DFT results

| compound | system | theory | remark | shortest bond length between an C atom of the adsorbate and an Co atom of the surface [Å] |
|---|---|---|---|---|
| CF2 adsorbed on Co(0001), with a full layer of H in fcc hollows | coverage 1.19 per nm², intact | vdW-DF2 | at best metastable, as a reacted form is lower in r2SCAN+rVV10 | 1.98 |